According to LDA, wurtzite ZnO alloyed with Mg at 25% of cation sites, where Mg-containing and Mg-free basal cation planes alternate (stress-free, Zn36Mg12O48 cell) (remark: not checked against measurements) has a stiffened longitudinal acoustic velocity along c of 6.79 km s⁻¹.
According to transition-state theory on r2SCAN+rVV10, the reaction RuCpEt(CO)2 → Ru(C5H5)Et(CO)* + CO (RuCpEt(CO)2 = dicarbonyl(cyclopentadienyl)(ethyl)ruthenium) on amorphous Al2O3 surface with an OH density of 7.2 nm⁻² (1.11 nm² cell, gas at 10 Pa) (remark: this method missed its lab check on sticking probabilities; includes a surface proton's move; one patch of a glass that a learned potential made; the slab has a lower form; with estimated vibrations) has a log10 of the pre-exponential factor for the reaction from the adsorbed state in s⁻¹ at 250 °C of 12.7 and a decadic logarithm of the rate coefficient in s⁻¹ for reaction out of the adsorbed state at 250 °C of -7.8.
According to PBEsol, perovskite SrTiO3 with 2 Y for Ti and 1 O vacancy in 8 formula units (lowest arrangement found, stress-free, space group P1, pseudocubic axes a ≤ b ≤ c) (remark: not checked against measurements; the cell is polar, so this may be a frozen ferroelectric's response; omits the quantum motion that keeps real SrTiO3 non-polar; includes local shifts around the defects) has an ionic polarization calculated from formal charges of 14.6 μC cm⁻².
At the HSE06 level, Ga,Sc-codoped polar orthorhombic (Pca2_1) Hf0.5Zr0.5O2 with Ga on 6.25% and Sc on 6.25% of the cation sites and compensating vacancies on 3.12% of the O sites (stress-free, one quasi-random Hf14Zr14Ga2Sc2O62 cell) (remark: not checked against measurements; the polar phase is strongly distorted; a more distorted form of the stress-free polar phase is lower) shows a bulk modulus (Voigt–Reuss–Hill average) of 189 GPa and a polycrystalline shear modulus in the Hill approximation of 88 GPa.
At the ωB97X-D3(BJ) level, the transition state of the gas-phase ligand exchange Rh(Me-amd)(CO)2 + BH3 → RhH(CO)2 + BH2N(C(CH3)(NCH3))(CH3) (singlet path, step 2 of 2; Me-amd: N,N'-dimethylacetamidinate) shows a r_B–N (bond formed during the reaction) of 1.42 angstrom and a MBO(B–N) for the bond formed during the reaction of 1.25.
According to r2SCAN, a-TaB2 (without spin) (remark: not checked against measurements; a learned potential made the glass; rough, from one cell) has a bulk modulus of 250 GPa.
At the rev-vdW-DF2 level, SiF2CH3 surface species on a CoSi2(111) slab with silicon termination shows a d_min(Si–Co), adsorbate Si to surface Co of 2.35 angstrom, a d(C–H) in the adsorbate of 1.10 angstrom, a d(C–Si) in the adsorbate of 1.87 angstrom and a d(Si–F) in the adsorbate of 1.63 angstrom.
At the RPBE ΔSCF on r2SCAN+rVV10 geometries level, a C atom (bonded to O and 2 C, and to Rh of the surface) of intact adsorbed acetone on uncovered (111) face of rhodium (coverage 1.01 per nm²) (remark: not checked against measurements) shows a core-level C 1s binding-energy shift (relative to C bonded to O and 2 C in gaseous acetone, after adding the adsorbate-free surface's work function) of -3.69 eV.
According to r2SCAN, a Ga atom (bonded to 5 O; to 4 O without the defect; 3.62 Å from the defect) at an O vacancy holding one H (charge -1; as H on metal; the missing O was bonded to 3 Ga; nearest metals Ga at 1.5 Å, Ga at 1.7 Å, Ga at 2.2 Å, Ga at 2.9 Å and Ga at 3.4 Å) in a-Ga2O3 (remark: such values missed their lab check; a learned potential made the glass; metals trap two of the electrons, and in HSE06 such forms are almost never as stable as charge +1; includes a lasting rearrangement of the glass; the sign means little, as η is near 1) has a C_Q(⁷¹Ga) of -9.1 MHz and a quadrupolar asymmetry parameter ηQ of 0.92.
At the ωB97M-V//r2SCAN+rVV10 with a CCSD(T) cluster correction level, the etch step (*O)2SiF(OH) + H2O(g) → (*O)SiF(OH)2 + *OH (H2O breaking the Si-O back bond) on SiO2(0001) (α-quartz) with a surface hydroxyl density of 9.7 nm⁻² in the form of geminal silanols (1.44 nm² cell) (remark: not checked against measurements) shows an initial-state adsorption energy E_ads (negative values indicate binding) of -0.52 eV and a ΔE from the separated reactants to the product of 0.00 eV.
According to r2SCAN, an O atom (neighbours Ga at 1.83 Å (which has 3 O), Zn at 1.99 Å (4 O), In at 2.12 Å (5 O); 2.9 Å from the defect) at an O vacancy holding one H (charge 0; as H on metal; the missing O was bonded to 1 In, 2 Ga and 1 Zn; nearest metals Ga at 1.7 Å, In at 1.8 Å, Ga at 2.1 Å, Zn at 2.6 Å and Zn at 3.6 Å) in amorphous In-Ga-Zn oxide (In:Ga:Zn = 1:2:1) (remark: a learned potential made the glass; this form is never the stable one in HSE06) has a spin-up minus spin-down s-electron count in the atomic PAW sphere of 0.004 electrons and a l = 1 projected spin population in the atom's PAW augmentation sphere of 0.056 electrons.
At the ωB97M-V//r2SCAN+rVV10 level, the etch reaction LaF3(s) + Hacac(g) → LaF2(acac)(g) + HF(g) of crystalline LaF3 (P-3c1) (remark: only r2SCAN+rVV10 has a lab check's verdict) shows an overall reaction energy per removed atom of 4.19 eV.
At the HSE06 on r2SCAN geometries level, an In atom (bonded to 6 O; 3.93 Å from the defect) at an O vacancy (charge 0; the missing O was bonded to 1 In, 1 Ga and 2 Zn; nearest metals Ga at 1.5 Å, In at 1.9 Å, Zn at 2.2 Å, Zn at 2.5 Å and In at 3.5 Å) in amorphous InGaZnO4 quenched at 270 K/ps (remark: such values missed their lab check, which had only other elements; a learned potential made the glass) shows a ¹¹⁵In C_Q of 157 MHz.
According to scalar-relativistic r2SCAN, a single gas-phase pair of neutral Mn and Hf atoms (lowest electronic state found, classical scattering by the repulsive part of the potential, Hf striking Mn at rest, by laboratory energy) (remark: not checked against measurements) has a nuclear stopping cross section at 425 eV of 578 eV Å², a nuclear stopping cross section at 1275 eV of 1160 eV Å², a nuclear stopping cross section at 4249 eV of 2280 eV Å² and a nuclear stopping cross section at 12747 eV of 3770 eV Å².
According to LC-ωPBE-D3(BJ)/SMD//B3LYP-D4, the aqueous cleavage of the Nb-O bond of NbO(OH)2-ONbO(OH)2 (a cluster model of Nb2O5) by HF (3 further explicit waters, etchant at 1 mol/L, a path on which the metal first binds the new group) (remark: this method missed its lab check; includes the metal's uptake of water; the metal may hold too few waters; forms with a further bridge, which can be much lower, were left out) has a Gibbs free energy of the reactant complex relative to the separated reactants at 25 °C of 11.7 kJ mol⁻¹, a ΔG(separated reactants → TS1) for Nb-F formation with 2 H transfers at 25 °C of 28.2 kJ mol⁻¹, a relative Gibbs energy ΔG of the intermediate (bond uncleaved, incoming non-water group bound to the metal, 25 °C, separated reactants as zero) of -37.3 kJ mol⁻¹ and a product-complex free energy at 25 °C, referenced to the free reactants of -16.6 kJ mol⁻¹.
According to RPBE//r2SCAN+rVV10, initially clean m-HfO2(-111) after O → 2 Br exchange at 6.9 O sites per nm² (1.31 nm² cell) (remark: a rebuilt layer, which a real surface needn't reach) has an E_vac(modified) − E_vac(unmodified), each relative to the potential deep in the slab of 1.99 eV.
According to r2SCAN, polar orthorhombic (Pca21) ZrO2 with Y on 3.12% of the cation sites and F on 1.56% of the anion sites (stress-free, one quasi-random Zr31YO63F cell, uniform polarization reversal with oxygen crossing the cation planes, through Pbcm) (remark: not checked against measurements) has a transition-state energy for polarization switching, relative to the initial polar state of 140.3 meV per formula unit, an energy offset of the reversed-polarization state from the starting state, without dopant migration of 0.0 meV per formula unit and a ferroelectric polarization Ps along c, half of the total reversal 2P_s of 66.9 μC cm⁻².
According to ωB97M(2)//PBE0-D3(BJ), the gas-phase reaction Bi(NHtBu)3 → Bi(NH2)(NHtBu)2 + Me2C=CH2 (remark: not checked against measurements) has an enthalpy of activation, ΔH‡, at T = 298 K for one step of 271.1 kJ mol⁻¹.
At the DD-PBE0 on HSE06 geometries level, Ti-site Fe in rutile TiO2 (P42/mnm, tetragonal) (charge 0, spin 2, about D2h symmetry, nucleus: Fe with 6 O at 1.87 to 2.06 Å, part of the defect and with the most spin) shows a N↑ − N↓ in the atom's Voronoi cell of 3.406 electrons.
According to RPBE//rev-vdW-DF2, the reaction NiCp(NO)(g) + 2/3 Si3H8(g) → NiSi2(s) + CpH(g) + 13/6 H2(g) + NO(g) (remark: this method missed its lab check, putting depositions too far uphill) has an electronic energy of reaction of -0.09 eV, a free energy of reaction, ΔGr, at 200 °C and a partial pressure of 1 bar for each gas of -1.50 eV, a free energy of reaction, ΔGr, at 300 °C and a partial pressure of 1 bar for each gas of -1.78 eV and a free energy of reaction, ΔGr, at 400 °C and a partial pressure of 1 bar for each gas of -2.05 eV.
At the harmonic transition-state theory on RPBE//rev-vdW-DF2 level, the reaction AlFI2* → AlI2* + F* on Al/Ni-terminated NiAl(110) (remark: a bond is so stretched that an adsorbate may be little more than its pieces) shows a log10 of the forward rate coefficient in s⁻¹ at 200 °C of 6.2, a log10 of the forward rate coefficient in s⁻¹ at 300 °C of 7.4 and a log10 of the forward rate coefficient in s⁻¹ at 400 °C of 8.3.
According to r2SCAN+rVV10, an m-ZrO2 (010) slab in vacuum (P21/c, 6 cation layers) (with 1 × (3 O replaced by 2 N) on each face per 27 Å² cell) (remark: not checked against measurements) has a surface relaxation of the metal-layer spacing d_1,2 compared with the bulk crystal (first layer outermost, mean of both surfaces) of -5.9 %, a surface relaxation of the metal-layer spacing d_2,3 compared with the bulk crystal (first layer outermost, mean of both surfaces) of 0.3 % and a surface relaxation of the metal-layer spacing d_3,4 compared with the bulk crystal (first layer outermost, mean of both surfaces) of 0.0 %.
According to r2SCAN+rVV10, thiophene adsorbed on bare Ge(100), with buckled dimers (p(2×2)) (coverage 0.78 per nm², intact) has an adsorption-induced deformation energy of the surface of 0.58 eV, an adsorbate distortion energy of 2.03 eV, an interaction energy between the deformed adsorbate and the deformed surface of -3.75 eV and a nonlocal dispersion contribution to the adsorption energy of -0.35 eV.
According to LAK on r2SCAN geometries, a Zn atom (bonded to 4 O; 3.82 Å from the defect) at an O vacancy (charge 0; the missing O was bonded to 2 In and 2 Zn; nearest metals Zn at 2.1 Å, In at 2.3 Å, Zn at 2.3 Å, In at 2.5 Å and Zn at 2.9 Å) in amorphous In-Ga-Zn oxide (In:Ga:Zn = 5:1:6) (remark: such values missed their lab check; a learned potential made the glass; it may ionize in a larger cell) has a QCC C_Q for Zn-67 of 20.6 MHz.